Simulation summary

With HSE06, we obtain for I3OSr2 [I4/m] a calculated band gap of 0.00 eV.